Relaxed structures from a DFT study of these cases:
- (2,4-dimethylpentadienyl)(ethylcyclopentadienyl)ruthenium adsorbed on hydroxylated monoclinic ZrO2(-111), with 4.5 bridging OH per nm²
- the reaction O-H* + Ru(EtCp)(dmpd) → O-Ru(EtCp)* + Hdmpd (Ru(EtCp)(dmpd) = (2,4-dimethylpentadienyl)(ethylcyclopentadienyl)ruthenium) on hydroxylated monoclinic ZrO2(-111), with 4.5 bridging OH per nm²
- the reaction O-H* + Ru(EtCp)(dmpd) → O-Ru(dmpd)* + EtCpH (Ru(EtCp)(dmpd) = (2,4-dimethylpentadienyl)(ethylcyclopentadienyl)ruthenium) on hydroxylated monoclinic ZrO2(-111), with 4.5 bridging OH per nm²

They can include metastable forms and reference structures, such as a clean host or a free molecule. Learned potentials proposed many of the starting structures, and made any amorphous part.

A slab (C14H32O78RuZr36), relaxed in r2SCAN+rVV10 with the first 45 atoms held:
161
Lattice="11.9703 0 0 -4.9808 11.1149 0 0 0 32.5" pbc="T T F"
H 0.136 2.003 6.001
H 6.455 5.707 6.001
H 0.808 9.414 6
H 7.439 2.711 6.131
H 1.79 6.416 6.131
H -3.862 10.115 6.135
O -0.314 2.757 6.399
O 6.005 6.461 6.4
O 0.357 10.167 6.4
O 7.946 3.331 6.665
O 2.297 7.037 6.664
O -3.355 10.739 6.665
O 10.665 0.424 7.316
O 5.014 4.129 7.315
O -0.636 7.834 7.316
O 4.149 0.677 7.63
O 8.146 0.699 7.563
Zr 9.684 2.355 7.648
O -1.501 4.382 7.631
O 2.496 4.404 7.561
Zr 4.033 6.059 7.648
O -3.155 8.109 7.562
O 4.819 8.087 7.63
Zr -1.617 9.764 7.648
Zr 3.741 2.632 8.046
Zr -1.91 6.337 8.046
Zr 4.411 10.042 8.046
Zr 6.226 0.108 8.101
Zr 0.575 3.813 8.1
Zr 6.894 7.518 8.101
O 1.751 2.014 8.175
O 8.07 5.719 8.178
O 2.42 9.424 8.178
Zr 0.501 0.4 8.405
Zr 6.821 4.106 8.405
Zr 1.17 7.811 8.405
O 5.89 2.14 8.743
O 0.24 5.845 8.743
O 6.559 9.55 8.743
O -0.659 2.231 9.026
O 5.661 5.936 9.027
O 0.01 9.641 9.027
O 8.57 3.07 9.241
O 2.919 6.775 9.241
O -2.731 10.48 9.241
O 3.791 2.996 9.998
O -1.843 6.723 9.987
O 4.458 10.423 9.985
O 6.682 0.2 10.314
O 1.04 3.891 10.33
O 7.346 7.596 10.306
O 0.248 0.324 10.542
O 6.56 4.016 10.546
O 0.913 7.721 10.542
Zr 5.559 2.029 10.848
Zr -0.087 5.734 10.857
Zr 6.219 9.446 10.852
O 4.243 0.462 11.033
O -1.399 4.176 11.022
O 4.917 7.874 11.044
Zr 0.4 9.743 11.134
Zr -0.279 2.338 11.178
Zr 6.04 6.037 11.166
Zr 8.62 3.565 11.258
Zr 2.971 7.248 11.258
Zr -2.685 10.957 11.275
O 9.737 1.747 11.401
O 4.079 5.418 11.399
O -1.544 9.14 11.439
Zr 8.438 0.171 11.593
Zr 2.775 3.85 11.608
Zr -2.876 7.568 11.563
O 1.778 1.851 11.922
O 8.105 5.59 11.874
O 2.458 9.279 11.87
O 7.304 2.001 12.119
O 1.648 5.691 12.124
O -4.001 9.397 12.066
O 5.225 10.374 12.429
O 4.551 2.883 12.464
O -1.097 6.61 12.455
O -0.226 2.812 13.207
O 6.067 6.432 13.184
O 0.483 10.28 13.152
O 8.978 3.687 13.392
O 3.329 7.35 13.394
O -2.359 11.032 13.471
O 8.091 0.04 13.697
O 2.438 3.735 13.717
O -3.182 7.462 13.664
Zr 7.823 5.488 14.027
Zr 2.23 9.174 14.01
Zr 1.503 1.758 14.066
Zr 7.796 2.101 14.322
O 6.591 3.881 14.343
Zr 2.093 5.783 14.338
O 0.912 7.623 14.26
Zr -3.592 9.418 14.333
O 0.288 0.135 14.441
Zr 4.592 3.249 14.409
Zr -1.072 7.021 14.396
Zr 5.247 10.66 14.413
O 6.352 8.823 14.497
O 9.833 1.55 14.727
Zr -0.569 10.967 14.685
Zr -1.354 3.578 14.787
O 0.159 5.245 14.843
O 4.177 5.198 14.814
Zr 4.96 7.24 14.769
O 5.86 1.486 14.852
O -1.511 9.052 14.907
O 3.325 1.691 15.13
O -2.332 5.501 15.11
O 3.952 9.166 15.147
O 6.758 6.397 15.742
O 1.104 9.989 15.732
O 0.361 2.614 15.759
O 8.708 3.152 16.038
O 2.96 6.827 16.028
H 7.305 7.108 16.125
H 1.616 10.611 16.259
H 2.497 7.567 16.437
O -3.803 9.027 16.382
H 0.855 3.053 16.457
H 8.26 3.898 16.456
H 7.259 9.301 16.59
H 1.398 0.387 16.902
H 4.739 10.81 16.953
H -0.055 8.637 17.125
H 11.237 0.751 17.162
H -1.882 6.625 17.323
C 5.748 10.928 17.346
C 2.018 0.318 17.788
H 2.855 1.012 17.801
H 4.444 8.772 17.893
C -0.72 8.444 17.953
H 7.639 5.949 18.108
C -1.652 7.363 18.084
Ru -2.723 9.319 18.228
H 5.921 7.888 18.345
C 6.169 10.024 18.267
H 8.951 4.824 18.476
C 5.334 8.796 18.523
C 8.157 5.432 18.918
C -3.539 11.088 19.045
C 7.373 10.111 19.081
C -0.817 9.216 19.157
C -2.292 7.414 19.347
H 7.448 4.753 19.393
H -0.222 10.084 19.403
H 5.02 8.757 19.57
C 8.726 6.417 19.93
C -1.793 8.591 20.006
H 7.217 9.667 20.066
H 3.042 0.778 20.246
C 1.975 0.56 20.321
H 7.914 6.949 20.434
H 1.459 1.502 20.535
H 9.252 5.86 20.716
H -2.065 8.907 21.003
H -3.17 11.013 21.173
